Formula	Space group	Method	ΔH_f [eV per atom]
Zr2Pt9Ga	P4/mmm	r²SCAN	-0.91